Calculated properties

KMn3N (P4/mmm) | r2SCAN meta-GGA | magnetic moment per atom: 0.8 Bohr magnetons per atom
CsGaBr4 (Pnma) | r2SCAN meta-GGA | formation energy from the elements: -1.4 eV atom⁻¹